Calculated properties

Within r²SCAN, RbKHf6Ti9C12O6 (space group P-6c2) is found to have a theoretical density of 7.22 g/cm3, an energy relative to competing phases of 38 meV/atom, an E_coh of 7.08 eV atom⁻¹ and a N(E_F) of 0.09 per eV per atom.

Within r²SCAN, Na6VO8 (space group P2_1/m) is found to have a theoretical density of 2.51 g/cm3, an energy relative to competing phases of 44 meV/atom and an E_coh of 3.95 eV atom⁻¹.